Simulation summary

1. Zr3Pd4Bi4 [I-42m, #121]: PET-OMAD-S (machine-learned potential) elastic constant C44 31.84 GPa, highest zone-centre vibration of the computed cell 196.6 cm⁻¹, Poisson's ratio (Hill average) 0.347, longitudinal speed of sound in a polycrystal 3.679 km/s, transverse speed of sound in a polycrystal 1.779 km/s, elastic Debye temperature 206.9 K
2. YAl3N4 [Pmm2]: TPSSh computed band gap 2.65 eV
3. NbCu2 [P6/mmm, #191]: HSE06 density of states within about 0.2 eV of the Fermi level 0.190 states/eV per atom, mean Fermi velocity 7.052 10⁵ m/s, shear modulus (Hill average) 88.27 GPa, Young's modulus (Hill average) 225.8 GPa, elastic constant C11 303.8 GPa, elastic constant C12 104.7 GPa
4. HfPtZn [P21/m, #11]: HSE06 computed band gap 0.00 eV
5. YGa2AlAs4 [I-42m]: PBEsol elastic constant C33 83.63 GPa, elastic constant C44 14.07 GPa, Poisson's ratio (Hill average) 0.391, longitudinal speed of sound in a polycrystal 4.212 km/s, transverse speed of sound in a polycrystal 1.784 km/s, elastic Debye temperature 204.7 K
6. SrMg2Zr2O7 [Imm2]: rigid-ion Morse (force field) (remark: doubtful; without LO-TO splitting) highest zone-center phonon 919 cm-1
7. K4ZnSb2 [R-3m, #166]: r2SCAN static dielectric constant 7.8
8. Al5PAs3Sb [Imm2, #44]: PBEsol (remark: without LO-TO splitting) highest zone-center phonon 413 cm-1
9. InGaO3 [Cmc21, #36]: SevenNet-0+D3(BJ) (machine-learned potential) highest zone-centre vibration of the computed cell 669.8 cm⁻¹
10. Co3AlNi2 [P3m1, #156]: PET-OMat-S (machine-learned potential) bulk modulus 168 GPa
11. SrRuO3 [I4/mcm, #140], +0.5% biaxial strain parallel to (110): HSE06 magnetic moment 0.40 μB/atom [experimental value: unstrained SrRuO3 (orthorhombic perovskite, Pnma): saturation moment per atom 0.28 μB]
12. WPt5 [P-62m, #189], P = 4.5 GPa: PBEsol lowest optical phonon at the zone centre (negative if imaginary) 83.29 cm⁻¹
13. IrRu3 [Cmmm, #65]: r2SCAN volume 13.7 Å³/atom
14. SeOF2 [P1, #1], P = 3 GPa: LDA lowest optical phonon at the zone centre (negative if imaginary) 168.9 cm⁻¹
15. ZrTa2Ru [P4mm, #99]: rev-vdW-DF2 density of states within about 0.2 eV of the Fermi level 0.723 states/eV per atom, mean Fermi velocity 5.047 10⁵ m/s
16. Pb4SiGe3 [P3m1, #156]: LDA (remark: doubtful: it includes the strain energy of another functional's geometry) formation energy 0.31 eV/atom